We ran HSE06 ΔSCF on r2SCAN geometries on Sn replacing Hf adjacent to Sr replacing Hf (SnHf–SrHf) in baddeleyite-type HfO<sub>2</sub> (charge -2, atom: O with 1 Sn at 1.95 Å, 1 Hf at 2.03 Å and 1 Sr at 2.30 Å, 2.0 Å from the defect) (remark: such values missed their lab check) and found that its O 1s core-level shift relative to the same site in the perfect crystal is -0.85 eV and its ΔE<sub>B</sub>(O 1s) relative to the perfect-crystal O site average is -1.11 eV. When CF<sub>2</sub> on GaAs(100)-(2×2) whose outermost layer consists of As-S pairs (molecularly adsorbed at 0.78 per nm²) is calculated with HSE06-D3//r2SCAN+rVV10 (remark: not checked against measurements; at best metastable, as a reacted form is lower in r2SCAN+rVV10; a bond of the surface opens), the E<sub>ads</sub> (negative for stable adsorption) is -1.55 eV. We ran transition-state theory on rev-vdW-DF2//r2SCAN+rVV10 on the ligand transfer F* + TiBr4 → Br* + TiFBr3, which hands Br to a top Ga atom (originally bonded to 3 F and 2 O) on fluorinated (010)-oriented beta-phase Ga<sub>2</sub>O<sub>3</sub>, fluorine areal density 11.6×10¹⁴ cm⁻² (in-plane supercell area: 1.37 nm2) (remark: r2SCAN+rVV10 missed its lab check on barriers; a higher saddle may lie on the way; the surface is metastable, as it has a lower form) and found that its log10 of the rate constant (s⁻¹) from the adsorbed state at 150 °C is 6.4, its log10 of the rate constant (s⁻¹) from the adsorbed state at 250 °C is 7.5 and its log10 of the rate constant (s⁻¹) from the adsorbed state at 350 °C is 8.3. We ran rev-vdW-DF2 on the band of the S-H stretch of hydrogen-bonded SH2 bonded to Zn (the lower in wavenumber of 2 such; one mode per cell) on zinc-blende ZnS(110), with one H2S for each top Zn, a third of them split into SH and H (1.2 nm² cell) and found that its harmonic normal-mode frequency is 2020 1/cm. We ran RPBE//r2SCAN+rVV10 on the etch step *ZrBr2 + HBr(g) → *ZrBr2-Br + H (on 1 O), where Br is shared with Zr (HBr splitting its H-Br bond; once the site has reacted with 2 HBr) on bare (001)-oriented monoclinic ZrO<sub>2</sub> surface (lateral cell size: 1.07 nm²) (remark: not checked against measurements; the surface is metastable, as it has a lower form) and found that its adsorption energy ΔE<sub>ads</sub> of the unreacted species (more negative = more strongly bound) is 0.17 eV. When Sc on Si's site next to a vacancy of Si in 4H-SiC in P63mc (on the quasi-cubic site of Si and the quasi-cubic site of Si, net spin 1 μB at charge 0 and 2 μB at charge -1) is calculated with HSE06 + one-dimensional multiphonon theory (remark: the same atoms are lower as another defect; the spin is unsure; may be a broken-symmetry spin state; from an extrapolated curve; other routes probably dominate; such values missed their lab check badly, and real capture can be far faster), the direct NMP hole capture cross section, 300 K, charge state -1 is 9.4e-16 cm², the direct NMP hole capture cross section, 150 K, charge state -1 is 1.2e-15 cm², the direct NMP hole capture cross section, 450 K, charge state -1 is 1.1e-15 cm², the hole trapping coefficient at 300 K via direct multiphonon emission, trap charge state -1 prior to capture is 8.6e-09 cm³/s and the E<sub>a</sub>(σ<sub>p</sub>) near 300 K, q = -1 before capture is 0.00 eV. We ran r2SCAN ΔSCF on r2SCAN+rVV10 geometries on an O atom (in C9H17N2O3Zr; bonded to C and O; accepting an H bond from O; one of 2 alike) of the adsorbed product of the step O-Zr(C5H5)(NMe2)2* + O3 → O-Zr(NMe2)2(C5H5O3)* (earlier: ZrCp(NMe2)3 binds at O-H and loses NMe2 as HNMe2) on α-cristobalite SiO2(101) with 4.9 single silanols per nm² (coverage 0.61 per nm²) (remark: its lab check passed, but had no case like this; the product may have lower forms; less sure, as electrons probably drifted into a level that the hole pulls down) and found that its binding energy E<sub>b</sub> of the oxygen 1s level with respect to the vacuum level of the surface without adsorbates (calibrated to one measured line) is 539.28 eV, its XPS chemical shift of O 1s from the substrate component is 1.31 eV and its final-state (screening) contribution to the O 1s binding energy shift from the substrate line is -1.03 eV. When TS3 (Si–N hydrolysis assisted by NH<sub>3</sub>, Si nitride model cluster Si(NH<sub>2</sub>)<sub>2</sub>F-N(SiH<sub>3</sub>)<sub>2</sub>, aqueous phase) (3 further explicit waters, etchant at 1 mol/L, associative path; at this point: H transfer) is calculated with ωB97M-V/SMD//B3LYP-D4, the Si-N WBO (bond to leaving group) is 0.69, the IAO partial charge of the central Si is 1.80 e and the IAO partial charge of the leaving nitrogen atom is -1.32 e. We ran optB88-vdW//rev-vdW-DF2 on the reaction Cu(dmap)2(g) + 2 Al(CH3)3(g) → Cu(s) + 2 Al(dmap)(CH3)2(g) + 2 CH3(g) (dmap: 1-dimethylamino-2-propoxide) (remark: this method missed its lab check, putting depositions too far uphill) and found that its reaction energy without zero-point or thermal corrections is -1.30 eV, its free energy of reaction, ΔG<sub>r</sub>, at 200 °C and a partial pressure of 1 bar for each gas is -1.83 eV, its free energy of reaction, ΔG<sub>r</sub>, at 300 °C and a partial pressure of 1 bar for each gas is -1.92 eV and its free energy of reaction, ΔG<sub>r</sub>, at 400 °C and a partial pressure of 1 bar for each gas is -2.01 eV. We ran CCSD(T)//ωB97X-D3(BJ) on the gas-phase dissociative ionization e⁻ + Mo(NMe2) → Mo + NMe2⁺ (rearranged) + 2 e⁻ (remark: not checked against measurements) and found that its thermochemical threshold at 0 K is 7.97 eV. We ran PBEsol on HSE06 geometries on Fe on Ga's site next to Li on Ga's site in wurtzite GaN in P63mc (charge -2, spin 5/2, about Cs symmetry, nucleus: Ga with 4 N at 1.88 to 1.98 Å, 3.15 Å from the atom with the most spin, mean of 2 alike) (remark: the isotropic part lacks core polarization) and found that its gallium-69 contact hyperfine constant is 9.03 MHz and its anisotropic part (A∥ − a<sub>iso</sub>)/2 of the ⁶⁹Ga hyperfine interaction is 1.05 MHz. When a Zn atom (bonded to 4 O; 2.62 Å from the defect) at interstitial H (charge -1; as H on metal; nearest metals Zn at 1.7 Å, In at 1.9 Å, Zn at 2.6 Å, In at 3.2 Å and In at 3.3 Å) in amorphous phase of In-Ga-Zn-O with 5:1:3 cation stoichiometry is calculated with r2SCAN (remark: such values missed their lab check; a learned potential made the glass; usually not the lowest form at this charge; includes a lasting rearrangement of the glass), the nuclear quadrupole coupling constant C_Q of ⁶⁷Zn is -14.0 MHz and the asymmetry parameter of the nuclear quadrupole interaction is 0.84. When He at an interstitial site (He<sub>i</sub>) in Al<sub>3</sub>Ni<sub>2</sub> in P-3m1, No. 164 (He(g) → He at the minimum-energy site, neighbors: 8 Al, 6 Ni) is calculated with r2SCAN (remark: not checked against measurements), the energy of solution ΔE<sub>sol</sub> (ZPE not included) is 1.72 eV and the ZPE-corrected solution energy is 1.81 eV. When the thermal ALD cycle Co<sub>2</sub>(CO)<sub>8</sub> → purge → SiCl<sub>4</sub> → purge → H<sub>2</sub> → purge for CoSi<sub>2</sub> on the Si-terminated (111) surface of CoSi<sub>2</sub> (doses: 10 Pa for 2 s then 100 Pa for 10 s then 100 Pa for 10 s, with 5 s purges) is calculated with a mean-field microkinetic model on RPBE//rev-vdW-DF2 (worse than guessing on published processes) (remark: this model missed its lab check; growth from the precursor alone may be false; the model has no sink for the precursor's carbon, so any that stays limits growth; no growth of CoSi2; that may be false, as this functional puts deposition too far uphill), the net GPC (Co, 200 °C) is 0.0061 atoms/nm² and the net GPC (Si, 200 °C) is 0.0059 atoms/nm². When bond cleavage in AlCl3* yielding AlCl2* and Cl* on the Al/Rh-terminated (110) facet of RhAl decorated with Rh adatoms at 15.8 nm⁻² (surface cell area 1.01 nm²) is calculated with r2SCAN+rVV10//rev-vdW-DF2 (remark: the same calculation in rev-vdW-DF2 missed its lab check on clean surfaces' barriers), the saddle-point energy with respect to the gaseous reactant is -2.76 eV. We ran RPBE on r2SCAN geometries on Ca diffusion by exchange with a vacancy in TiRu in Pm-3m, No. 221 (Ti-site species + V_Ti pair, chemical-potential range cut off by elemental precipitation or spontaneous vacancies, stability against other compounds not imposed) (remark: the same calculation in r2SCAN missed its lab check; may not be converged with the cell's size; an upper bound; diffusion in real samples may be far faster) and found that its E<sub>a</sub> for diffusion, equilibrium c<sub>v</sub>, Ru-rich is 4.33 eV and its E<sub>a</sub> for diffusion, equilibrium c<sub>v</sub>, Ti-rich is 5.81 eV. We ran HSE06 on an adatom of Ti on free-standing monolayer SnSe (puckered) (remark: the same atoms are lower as another defect; not checked against measurements) and found that its binding energy of the free neutral atom to the sheet (positive if bound) is 2.56 eV. When F on O's site next to Zr on La's site in hexagonal La2O3 in P-3m1 (charge -1, spin 1/2, on the O site with 6 La at a mean 2.73 Å, about C1 symmetry, nucleus: La with 7 O at 2.40 to 3.01 Å, 3.74 Å from the atom with the most spin) is calculated with HSE06 (remark: the cell is far too small for this state; the isotropic part lacks core polarization), the ¹³⁹La Fermi contact hyperfine coupling is 16.6 MHz and the lanthanum-139 axial hyperfine parameter b (with A∥ = a + 2b) is 8.58 MHz. When Fe replacing Ti (FeTi) in anatase TiO<sub>2</sub> (total spin moment of 4 μB in the +2 charge state and 3 μB in the +1 charge state) is calculated with HSE06 (remark: the same atoms are lower as another defect; the spin is unsure; the carrier changes its orbital on the way; such barriers missed their lab check, and real ones can be far lower), the Marcus activation energy for electron capture by the defect in charge state +2 is 0.78 eV. When the CH<sub>3</sub>OH* → CH<sub>2</sub>OH* + H* step on the (10-15) facet of Ru precovered with 1.2 DMBD per nm² (1.69 nm² cell, dmbd: 2,3-dimethylbutadiene) is calculated with rev-vdW-DF2 (remark: this method missed its lab check on clean surfaces' barriers; any barrier to entering the layer is left out), the saddle-point energy with respect to the gaseous reactant is -0.59 eV. We ran r2SCAN ΔSCF on r2SCAN+rVV10 geometries on a C atom (in C2H6N; bonded to 3 H and N; one of 2 alike) of reacted ZrCp(NMe2)3 (split into C9H17N2Zr (on Si and Ti) and C2H6N (on Ti)) on clean C54-TiSi<sub>2</sub>(001) (coverage = 0.64/nm2) (remark: not checked against measurements; the thin slab distorts; the surface is metastable, as it has a lower form; other products may be lower) and found that its C 1s XPS chemical shift vs. C bonded to 3 H and N in gas-phase CpZr[N(CH3)2]3 (adsorbate-free surface work function added) is -1.65 eV, its initial-state part of the C 1s shift (relative to C bonded to 3 H and N in gaseous ZrCp(NMe2)3, after adding the adsorbate-free surface's work function) is 0.41 eV and its final-state (screening) part of the C 1s shift (relative to C bonded to 3 H and N in gaseous ZrCp(NMe2)3, after adding the adsorbate-free surface's work function) is -2.06 eV. When adsorbed CH<sub>2</sub>C(CH)CH<sub>2</sub> → adsorbed CH<sub>2</sub>C(C)CH<sub>2</sub> + adsorbed H on η2-CuAl(001) with Al/Cu termination, lattice axes labelled so that b < c < a is calculated with harmonic transition-state theory on RPBE//rev-vdW-DF2, the log10 of the rate constant of the forward reaction in s⁻¹ at 200 °C is -2.7, the log10 of the rate constant of the forward reaction in s⁻¹ at 300 °C is 0.1, the log10 of the rate constant of the forward reaction in s⁻¹ at 400 °C is 2.1 and the log10 k<sub>b</sub> (s⁻¹ per site, unit coverages) at 300 °C is 5.1. We ran rev-vdW-DF2 on Si<sub>2</sub>H<sub>6</sub>* + Br* → SiH<sub>3</sub>SiH<sub>2</sub>* + HBr* over the Mo/Si-terminated (110) face of tetragonal MoSi<sub>2</sub> (remark: not checked against measurements; an adsorbate has partly split) and found that its reaction energy for separately adsorbed reactants and products is 0.95 eV. When HCHO* → CH<sub>2</sub>* + O* on acac-precovered Mo(110) (2.3 acac/nm²) (1.75 nm² cell, acac: acetylacetonate) is calculated with harmonic transition-state theory on RPBE//rev-vdW-DF2 (remark: the layer has a lower arrangement that the search missed), the log10 of the rate constant of the forward reaction in s⁻¹ at 200 °C is 7.7, the log10 of the rate constant of the forward reaction in s⁻¹ at 300 °C is 8.7 and the log10 of the rate constant of the forward reaction in s⁻¹ at 400 °C is 9.4.